r²SCAN ΔSCF on r²SCAN+rVV10 geometries gives a surface Hf atom (bonded to 5 O, and to 2 Cl of the adsorbate; 0.8 Å below the adsorbate-free surface's top heavy atom) beside intact adsorbed Si2Cl6 on bare (001) surface of monoclinic HfO2 (areal coverage of 0.95 per square nanometer) (remark: its lab check passed, but had no case like this; the surface is metastable, as it has a lower form; its calibration, in a metal, may not carry over; at best metastable, as a reacted form is lower; less sure for a transition metal in a compound) a Hf 4f7/2 binding energy (referenced to the vacuum level of the adsorbate-free surface, calibrated to one measured line) of 22.26 eV.